Computed values

[HSE06 hybrid DFT] BN [F-43m], Mg on B's site next to interstitial H, charge +1, spin 1/2, about Cs symmetry, nucleus: B with 4 N at 1.52 to 1.57 Å, 1.52 Å from the atom with the most spin, mean of 2 alike (remark: probably depends on the cell's size; in a test radical the isotropic part was over 25% off the all-electron value): isotropic hyperfine parameter a for ¹¹B = -15.1 MHz, A_dip(¹¹B) (A∥ = A_iso + 2A_dip) = 1.44 MHz
[DD-PBE0 on HSE06 geometries] 4H-SiC [P63mc], B on C's site next to Be on Si's site, 4H polytype, charge 0, spin 1/2, on the hexagonal site of Si and the quasi-cubic site of C, about Cs symmetry, nucleus: B with 3 Si at 1.93 to 1.96 Å, part of the defect and with the most spin (remark: this charge is never the stable one; probably depends on the cell's size): isotropic hyperfine parameter a for ¹¹B = 0.05 MHz, A_dip(¹¹B) (A∥ = A_iso + 2A_dip) = 10.9 MHz, CQ(¹¹B) = 5.12 MHz, integrated spin magnetization in the atom's Voronoi volume = 0.127 electrons
[PBEsol on HSE06 geometries] AlN, Y-on-Al substitution adjacent to a B-on-Al substitution, charge +1, spin 1/2, about Cs symmetry, nucleus: B with 3 N at 1.46 to 1.53 Å, part of the defect, 2.82 Å from the atom with the most spin: isotropic hyperfine parameter a for ¹¹B = 2.18 MHz, A_dip(¹¹B) (A∥ = A_iso + 2A_dip) = 0.59 MHz, CQ(¹¹B) = 3.28 MHz, integrated spin magnetization in the atom's Voronoi volume = 0.003 electrons
[HSE06 hybrid DFT] Si2N2O [Cmc21], B on Si's site next to O on N's site, charge +1, spin 1/2, about C1 symmetry, nucleus: B with 1 O at 1.35 Å and 2 N at 1.44 to 1.55 Å, part of the defect, 1.55 Å from the atom with the most spin (remark: in a test radical the isotropic part was over 25% off the all-electron value): isotropic hyperfine parameter a for ¹¹B = -22.3 MHz, A_dip(¹¹B) (A∥ = A_iso + 2A_dip) = 2.82 MHz